Computed values

formula & system & method & remark & energy of mixing from YCl and YF as such sheets [meV/atom] \\
\hline
Y$_2$ClF & sheet & PBEsol & doubtful: it includes the strain energy of another functional's geometry & -29.82 \\